## half-Heusler PtSbSc in F-43m
r²SCAN+rVV10 results
bulk modulus: 128 GPa

## potassium hexafluoroarsenate(V) in R-3
r2SCAN results
bulk modulus: 21 GPa